First-principles data

Task: estimate the PBEsol result for AlMnO3 (space group R-3) (remark: not the ground state).
Answer: density of states N(E) averaged over approximately EF ± 0.2 eV 0.585 states/eV per atom, degree of spin polarisation around EF 99.89 % and highest spin moment of any atom 3.608 μB

Task: estimate the LDA result for Cu5In4Co (space group P3m1).
Answer: density of states N(E) averaged over approximately EF ± 0.2 eV 0.766 states/eV per atom and highest spin moment of any atom 0.000 μB